DFT results

Crystal & Symmetry & System & Method & Remark & CBM depth below vacuum [eV] & experiment \\
\hline
TiSiC$_2$(11-20) surface & P3m1, no. 156 & 6.5 Å thin film & DFT-PBEsol & - & 3.48 & - \\
alpha-cristobalite SiO$_2$(001) surface & P4$_1$2$_1$2, no. 92 & 10.6 Å thin film & PBE+D3(BJ) & - & 4.16 & SiO2 (phase not stated): electron affinity 0.9 eV \\
thortveitite-type Cd2As2O7 & C2/m & (110) surface, 16.7 Å film & PBE0@PBE & - & 4.79 & - \\
SnO2 & - & (100) film, about 7 Å thick & PBE0@PBE & - & 6.06 & - \\
HgGeBr$_5$Cl & - & ultrathin sheet & PBE+D3 & doubtful & 5.26 & - \\
m-ZrO$_2$(001) surface & - & 10.4 Å thin film & DFT-PBEsol & - & 3.50 & ZrO2 (phase not stated): electron affinity 2.07 eV \\
AgReO$_4$ scheelite(001) surface & - & 14.5 Å thin film & BLYP & - & 4.95 & - \\
cubic SrF$_2$(111) surface & Fm-3m, no. 225 & 16.9 Å thin film & DFT-PBE & - & 1.35 & - \\
TiSiO$_4$(100) surface & Pmn2$_1$, no. 31 & 4.2 Å thin film & DFT-PBE & - & 6.15 & - \\
RbAlO$_2$(010) surface & Pna2$_1$, no. 33 & 4.0 Å thin film & PBE+D3(BJ) & - & 1.77 & - \\
TiO$_2$-II(100) surface & Pbcn, no. 60 & 9.1 Å thin film & hybrid DFT (HSE06) & - & 4.89 & TiO2 (phase not stated): electron affinity 3.9 eV \\
K2S & Fm-3m & (111) surface, 8.5 Å film & TPSS & - & 0.91 & - \\